Simulation summary

## Sr2AuP2 (space group C2/m)
r²SCAN+rVV10 results
N(EF) with SOC: 0.03 per eV per atom

## Rb2PbSnCl6 (space group P21/c)
r²SCAN shifted to the HSE06 gap + spin-orbit coupling results
theoretical onset energy in excess of the band gap Eg: 0.19 eV
direct absorption edge (α = 10 μm⁻¹): 3.07 eV
589 nm absorption coefficient due to k-conserving transitions: 0.27 per μm
limiting efficiency of a 0.5-micrometre-thick solar cell based on the direct absorption spectrum: 17.7 %

## MgNi2O3 (space group P-3m1)
r²SCAN+U results
rigidity modulus: 117 GPa
Young's modulus of elasticity: 293 GPa
Poisson ratio: 0.25
calculated density: 5.71 g/cc
B: 197 GPa
universal anisotropy factor AU: 0.01

## SrPaNb2O8 (space group I-4)
r2SCAN meta-GGA results
E_f: -3.27 eV/atom

## Ca3HfTa3N8 (space group R-3m)
r2SCAN meta-GGA results
first-neighbor distance r(Ta–N): 2.12 Å
first-neighbor distance r(Hf–N): 2.17 Å
first-neighbor distance r(Ca–N): 2.43 Å

## La8Ir3PtAu4 (space group R-3m)
r2SCAN meta-GGA results
plasma frequency: 3.37 eV
Fermi velocity vF (rms): 4.68 ×10⁵ m/s
ρ0λ product: 22.4 ×10⁻¹⁶ Ω m²
plasma frequency along the direction where it is lowest: 3.20 eV
ωp,max: 3.70 eV
ρ0λ along the best axis: 19.4 ×10⁻¹⁶ Ω m²

## Na3LiSb2S6 (space group C2/m)
r2SCAN meta-GGA results
N(EF) with SOC: 0.45 per eV per atom

## Nb5Si2Sb (space group I4/mcm)
r2SCAN meta-GGA results
real part ε1 of the complex permittivity for 633 nm light: 1.3
imaginary part of the relative permittivity at 633 nm: 18

## β-Zn2P2O7 (space group C2/m)
r2SCAN meta-GGA results
average Bader volume per Zn atom: 9.3 Å3
average Bader volume per P atom: 2.7 Å3
average Bader volume per O atom: 13.5 Å3

## Cs2TiF5 (space group Pmmm)
r²SCAN+U shifted to the HSE06 gap results
long-wavelength refractive index: 1.47
optical dielectric constant: 2.15
n(589 nm): 1.48
long-wavelength birefringence: 0.016
birefringence Δn at 589 nm: 0.016
νd: 72

## MgPd3Al2 (space group P4/mmm)
r2SCAN meta-GGA results
first-neighbor distance r(Pd–Al): 2.58 Å
first-neighbor distance r(Mg–Pd): 2.81 Å

## CaSn2 (space group Cmmm)
r2SCAN meta-GGA results
3d-projected local density of states at the Fermi level per eV per calcium atom: 0.25
5s-projected local density of states at the Fermi level per eV per tin atom: 0.064
5p-projected local density of states at the Fermi level per eV per tin atom: 0.34

## MgZr2Ga9 (space group P4/mmm)
r2SCAN meta-GGA results
first-neighbor distance r(Zr–Ga): 2.86 Å
shortest Ga–Ga bond length: 2.88 Å
first-neighbor distance r(Mg–Ga): 2.88 Å

## Rb2NdErTe4 (space group P2/m)
r²SCAN+rVV10 results
remark: 4f levels left out
E_above_hull: 5 meV per atom
calculated density: 5.50 g/cc

## Er3Fe5O12 garnet
r²SCAN+U results
⟨q_Bader⟩(Er): 2.24 e
⟨q_Bader⟩(Fe): 1.84 e
⟨q_Bader⟩(O): -1.33 e

## LiAgIn2Te4 (space group I-42m)
r²SCAN+rVV10 results
conduction-band effective mass parallel to the ab plane: 0.14 m0
electron m* (∥ c): 0.16 m0